Computed values

compound, case, functional, remark, result
amorphous phase of SiO2, "reaction Si-O + NH3 → Si-NH2 + H-O of one molecule with one Si-O bond, at one 1.63 Å bond picked as typical, with the attacked Si bonded to 4 O, and the leaving O to 2 Si at an angle of 125° to the bond", rev-vdW-DF2 on r²SCAN+rVV10 geometries, the same calculation in r2SCAN+rVV10 missed its lab check on reaction energies; a learned potential made the glass; other bonds change too, "reaction energy (from the free gas and the empty glass, negative if favourable) 0.91 eV"
"hydrogen interstitial (H_i) in low-density amorphous InGaZnO4, density 5.53 g/cc", 168-atom sample no. 8, DFT (r2SCAN), "a learned potential made the glass; the activation energy is too high, to judge by measurements", long-range migration barrier from the deepest site (charge +1) 1.42 eV